Simulation summary

| Formula | Case | Functional | Remark | ⁸⁷Sr A-tensor principal component with the smallest absolute value [MHz] | Intermediate-magnitude principal value of the ⁸⁷Sr hyperfine tensor [MHz] | ⁸⁷Sr A-tensor principal value A3 (ordered by increasing magnitude) [MHz] |
|---|---|---|---|---|---|---|
| monoclinic ZrO2 | pair made of strontium substituting for zirconium and fluorine substituting for oxygen, charge 0, spin 1/2, on the O site with 3 Zr at a mean 2.09 Å, about C1 symmetry, nucleus: Sr with 1 F at 2.30 Å and 6 O at 2.32 to 2.48 Å, part of the defect, 2.38 Å from the atom with the most spin | hybrid DFT (HSE06) | this charge is never the stable one; the isotropic part lacks core polarization | -11.7 | -11.8 | -27.6 |